| compound | case | theory | remark | result |
|---|---|---|---|---|
| H interstitial in amorphous In-Ga-Zn-O (In:Ga:Zn = 3:1:1) | 168-atom sample no. 3, Fermi level at the conduction band minimum, against ½H2 | HISS | a learned potential made the glass; not checked against measurements; includes a lasting rearrangement of the glass | formation energy at the energetically preferred site for a hydroxyl beside a pair of trapped electrons, net charge -1 -0.01 eV |
| interstitial H in amorphous In-Ga oxide (In:Ga = 1:5) | 180-atom sample no. 3, Fermi level at the conduction band minimum, against ½H2 | HSE06 hybrid DFT | a learned potential made the glass; not checked against measurements; includes a lasting rearrangement of the glass | formation energy at the energetically preferred site for a hydroxyl beside a pair of trapped electrons, net charge -1 0.36 eV |
| H interstitial in amorphous Ga-Zn-O (Ga:Zn = 5:1) | 174-atom sample no. 3, Fermi level at the conduction band minimum, against ½H2 | HISS | a learned potential made the glass; not checked against measurements | defect formation energy at the lowest-energy site, q = +1 0.00 eV; formation energy of the charge -1 defect at its most stable site, with only hydrides counted in the -1 state -0.42 eV |
| H interstitial in amorphous In-Ga-O (In:Ga = 3:1) | 180-atom sample no. 4, Fermi level at the conduction band minimum, against ½H2 | r2SCAN meta-GGA | a learned potential made the glass; not checked against measurements | defect formation energy at the lowest-energy site, q = +1 -1.32 eV; formation energy of the charge -1 defect at its most stable site, with only hydrides counted in the -1 state 1.27 eV |
| interstitial H in amorphous In2O3 | 180-atom sample no. 4, Fermi level at the conduction band minimum, against ½H2 | HSE06 (relaxed in HSE06) | a learned potential made the glass; not checked against measurements; includes a lasting rearrangement of the glass | formation energy at the energetically preferred site for a hydroxyl beside a pair of trapped electrons, net charge -1 -0.04 eV |
| O-vacancy defect in low-density a-InGaZnO4 (5.24 g cm⁻³) | 168-atom sample no. 5, Fermi level at the conduction band minimum, against ½O2 | HSE06 hybrid DFT | a learned potential made the glass; not checked against measurements | defect formation energy at the lowest-energy site, q = 0 2.49 eV |
| H interstitial in amorphous In-Ga-Zn-O (In:Ga:Zn = 1:2:1) | 171-atom sample no. 4, Fermi level at the conduction band minimum, against ½H2 | HISS | a learned potential made the glass; not checked against measurements | defect formation energy at the lowest-energy site, q = +1 -0.65 eV; formation energy of the charge -1 defect at its most stable site, with only hydrides counted in the -1 state 0.38 eV |
| H interstitial in amorphous Ga-Zn-O (Ga:Zn = 1:2) | 156-atom sample no. 7, Fermi level at the conduction band minimum, against ½H2 | DD-PBE0 | a learned potential made the glass; not checked against measurements | defect formation energy at the lowest-energy site, q = +1 -0.44 eV; formation energy of the charge -1 defect at its most stable site, with only hydrides counted in the -1 state -0.41 eV |
| interstitial H in amorphous In-Zn oxide (In:Zn = 1:5) | 150-atom sample no. 4, Fermi level at the conduction band minimum, against ½H2 | HISS | a learned potential made the glass; not checked against measurements | defect formation energy at the lowest-energy site, q = +1 -0.92 eV; formation energy of the charge -1 defect at its most stable site, with only hydrides counted in the -1 state 0.25 eV |
| H interstitial in amorphous Ga-Zn-O (Ga:Zn = 2:1) | mean over samples, Fermi level at the conduction band minimum, against ½H2 | r2SCAN meta-GGA | a learned potential made the glass; not checked against measurements | defect formation energy at the lowest-energy site, q = +1 -0.58 eV; formation energy of the charge -1 defect at its most stable site, with only hydrides counted in the -1 state 0.24 eV |
| interstitial H in amorphous In-Zn oxide (In:Zn = 2:1) | 168-atom sample no. 7, Fermi level at the conduction band minimum, against ½H2 | HSE06 (relaxed in HSE06) | a learned potential made the glass; not checked against measurements | defect formation energy at the lowest-energy site, q = +1 -1.39 eV; formation energy of the charge -1 defect at its most stable site, with only hydrides counted in the -1 state 0.66 eV |
| an O vacancy in amorphous In-Ga-Zn oxide (In:Ga:Zn = 1:3:6) | mean over samples, Fermi level at the conduction band minimum, against ½O2 | HSE06 (relaxed in HSE06) | a learned potential made the glass; not checked against measurements | defect formation energy at the lowest-energy site, q = +2 2.68 eV; defect formation energy at the lowest-energy site, q = 0 2.52 eV |
| missing oxygen atom in amorphous In-Ga-Zn oxide with In, Ga and Zn in the atomic ratio 4:1:1 | 174-atom sample no. 1, Fermi level at the conduction band minimum, against ½O2 | HSE06 (relaxed in HSE06) | a learned potential made the glass; not checked against measurements; corrected for the glass's own relaxation | defect formation energy at the lowest-energy site, q = +2 1.30 eV |
| missing oxygen atom in amorphous In-Ga-Zn oxide with In, Ga and Zn in the atomic ratio 1:3:2 | 168-atom sample no. 8, Fermi level at the conduction band minimum, against ½O2 | DD-PBE0 | a learned potential made the glass; not checked against measurements | defect formation energy at the lowest-energy site, q = +2 3.71 eV; defect formation energy at the lowest-energy site, q = 0 2.94 eV |
| H interstitial in amorphous In-Zn-O (In:Zn = 1:2) | 156-atom sample no. 4, Fermi level at the conduction band minimum, against ½H2 | r2SCAN meta-GGA | a learned potential made the glass; not checked against measurements | defect formation energy at the lowest-energy site, q = +1 -1.38 eV; formation energy of the charge -1 defect at its most stable site, with only hydrides counted in the -1 state 1.12 eV |
| vacant O site in amorphous Ga–Zn oxide (Ga:Zn = 1:5) | 150-atom sample no. 6, Fermi level at the conduction band minimum, against ½O2 | HISS | a learned potential made the glass; not checked against measurements | defect formation energy at the lowest-energy site, q = 0 3.11 eV |
| interstitial H in amorphous Ga-Zn oxide (Ga:Zn = 1:1) | 162-atom sample no. 2, Fermi level at the conduction band minimum, against ½H2 | HSE06 hybrid DFT | a learned potential made the glass; not checked against measurements; includes a lasting rearrangement of the glass | formation energy at the energetically preferred site for a hydroxyl beside a pair of trapped electrons, net charge -1 -0.30 eV |
| H interstitial in amorphous In-Ga-Zn-O (In:Ga:Zn = 2:2:1) | 168-atom sample no. 4, Fermi level at the conduction band minimum, against ½H2 | r2SCAN meta-GGA | a learned potential made the glass; not checked against measurements; includes a lasting rearrangement of the glass | formation energy at the energetically preferred site for a hydroxyl beside a pair of trapped electrons, net charge -1 -0.62 eV |
| interstitial H in amorphous In-Ga-Zn oxide (In:Ga:Zn = 1:4:1) | 174-atom sample no. 6, Fermi level at the conduction band minimum, against ½H2 | HSE06 hybrid DFT | a learned potential made the glass; not checked against measurements | defect formation energy at the lowest-energy site, q = +1 -0.69 eV; formation energy of the charge -1 defect at its most stable site, with only hydrides counted in the -1 state 0.06 eV |
| H interstitial in amorphous In-Ga-Zn-O (In:Ga:Zn = 10:1:1) | 177-atom sample no. 6, Fermi level at the conduction band minimum, against ½H2 | DD-PBE0 | a learned potential made the glass; not checked against measurements | defect formation energy at the lowest-energy site, q = +1 -1.27 eV; formation energy of the charge -1 defect at its most stable site, with only hydrides counted in the -1 state 0.37 eV |
| missing oxygen atom in amorphous In-Ga-Zn oxide with In, Ga and Zn in the atomic ratio 1:1:2 | 162-atom sample no. 5, Fermi level at the conduction band minimum, against ½O2 | DD-PBE0 | a learned potential made the glass; not checked against measurements | defect formation energy at the lowest-energy site, q = +2 3.72 eV; defect formation energy at the lowest-energy site, q = 0 2.58 eV |
| H interstitial in amorphous In-Ga-O (In:Ga = 1:2) | 180-atom sample no. 6, Fermi level at the conduction band minimum, against ½H2 | DD-PBE0 | a learned potential made the glass; not checked against measurements | defect formation energy at the lowest-energy site, q = +1 -0.32 eV; formation energy of the charge -1 defect at its most stable site, with only hydrides counted in the -1 state 0.02 eV; formation energy at the energetically preferred site for a hydroxyl beside a pair of trapped electrons, net charge -1 -0.40 eV |
| O-vacancy defect in amorphous Ga2O3 | 180-atom sample no. 3, Fermi level at the conduction band minimum, against ½O2 | HSE06 hybrid DFT | a learned potential made the glass; not checked against measurements | defect formation energy at the lowest-energy site, q = +2 3.51 eV; defect formation energy at the lowest-energy site, q = 0 2.92 eV |
| interstitial H in amorphous In-Zn oxide (In:Zn = 1:3) | 153-atom sample no. 2, Fermi level at the conduction band minimum, against ½H2 | HSE06 (relaxed in HSE06) | a learned potential made the glass; not checked against measurements; includes a lasting rearrangement of the glass | formation energy at the energetically preferred site for a hydroxyl beside a pair of trapped electrons, net charge -1 0.47 eV |
| H interstitial in amorphous In-Sn-Zn-O (In:Sn:Zn = 3:1:2) | 145-atom sample no. 1, Fermi level at the conduction band minimum, against ½H2 | HSE06 (relaxed in HSE06) | a learned potential made the glass; not checked against measurements | defect formation energy at the lowest-energy site, q = +1 -1.24 eV; formation energy of the charge -1 defect at its most stable site, with only hydrides counted in the -1 state 1.10 eV |
| missing oxygen atom in amorphous In-Ga-Zn oxide with In, Ga and Zn in the atomic ratio 2:3:1 | 174-atom sample no. 7, Fermi level at the conduction band minimum, against ½O2 | HISS | a learned potential made the glass; not checked against measurements | defect formation energy at the lowest-energy site, q = +2 2.95 eV; defect formation energy at the lowest-energy site, q = 0 2.97 eV |
| interstitial H in amorphous In-W oxide (In:W = 14:1) | 156-atom sample no. 1, Fermi level at the conduction band minimum, against ½H2 | r2SCAN meta-GGA | a learned potential made the glass; not checked against measurements; includes a lasting rearrangement of the glass | formation energy at the energetically preferred site for a hydroxyl beside a pair of trapped electrons, net charge -1 0.56 eV |
| an O vacancy in amorphous In-Ga-Zn oxide (In:Ga:Zn = 3:1:2) | 168-atom sample no. 6, Fermi level at the conduction band minimum, against ½O2 | r2SCAN meta-GGA | a learned potential made the glass; not checked against measurements | defect formation energy at the lowest-energy site, q = +2 1.60 eV |
| vacant O site in amorphous In–Zn oxide (In:Zn = 5:1) | 174-atom sample no. 4, Fermi level at the conduction band minimum, against ½O2 | HSE06 hybrid DFT | a learned potential made the glass; not checked against measurements | defect formation energy at the lowest-energy site, q = +2 1.03 eV; defect formation energy at the lowest-energy site, q = 0 2.13 eV |
| missing oxygen atom in amorphous In-Ga-Zn oxide with In, Ga and Zn in the atomic ratio 5:1:3 | 168-atom sample no. 5, Fermi level at the conduction band minimum, against ½O2 | HSE06 hybrid DFT | a learned potential made the glass; not checked against measurements | defect formation energy at the lowest-energy site, q = +2 1.48 eV |
| missing oxygen atom in amorphous In-Ga-Zn oxide with In, Ga and Zn in the atomic ratio 3:2:1 | 174-atom sample no. 8, Fermi level at the conduction band minimum, against ½O2 | HSE06 hybrid DFT | a learned potential made the glass; not checked against measurements | defect formation energy at the lowest-energy site, q = +2 2.15 eV; defect formation energy at the lowest-energy site, q = 0 2.08 eV |
| missing oxygen atom in amorphous In-Ga-Zn oxide with In, Ga and Zn in the atomic ratio 2:1:3 | 162-atom sample no. 3, Fermi level at the conduction band minimum, against ½O2 | HSE06 hybrid DFT | a learned potential made the glass; not checked against measurements; corrected for the glass's own relaxation | defect formation energy at the lowest-energy site, q = +2 1.43 eV |